Simulation summary

| Formula | System | Method | Remark | Result |
|---|---|---|---|---|
| polar o-phase (Pca21) ZrO$_2$ (111) film with 3 layers of metal ions and vacuum on both sides | polar along c, F⁻ addition (positive face) paired with O-to-F exchange (negative face), 1 of each per cell, in-plane area 46 Å² | r²SCAN+rVV10 | not checked against measurements | avg. O bond length (O CN = 4, negative polar face) 2.19 Å; mean QTAIM charge of O coordinated by 4 cations at the negative-polarization surface -1.34 e |
| polar o-phase (Pca21) Hf$_{0.5}$Zr$_{0.5}$O$_2$ (111) film with 5 layers of metal ions and vacuum on both sides | P along c, Hf and Zr ordered on alternate planes, Cl substituted for 1 O per 45 Å² on each face, 2 Cl per O removed | r²SCAN+rVV10 | not checked against measurements; it may have no barrier to the lower form; only metastable | average bond length of 4-fold coordinated O at the positive polar surface 2.22 Å; average Bader charge of O_4c on the P+ surface -1.36 e |
| M-phase (P21/c) HfO$_2$ ($\bar{1}$11) film with 5 layers of metal ions and vacuum on both sides | 1 O removed per 44 Å² of each surface, with 2 F added in place of each | r²SCAN+rVV10 | not checked against measurements | mean bond distance from surface O to its 4 nearest-neighbor cations 2.17 Å; ⟨q$_{Bader}$⟩ of surface O_4c -1.34 e |